Calculated properties

formula & system & theory & remark & Bader atomic charge q(Mo) in the electronic ground state [e] & Bader charge of Mo with the core hole (hole charge included) [e] \\
\hline
Mo(110) slab with a p(2×1) array of O adatoms in threefold-coordinated hollows (½ monolayer) & surface Mo atom (bonded to O, H and 10 Mo; 1.1 Å below the adsorbate-free surface's top heavy atom) beside intact adsorbed B2H6, adsorbate coverage of 0.89 per nm² & r2SCAN on r2SCAN+rVV10 geometries & at best metastable, as a reacted form is lower & 0.41 & -0.02 \\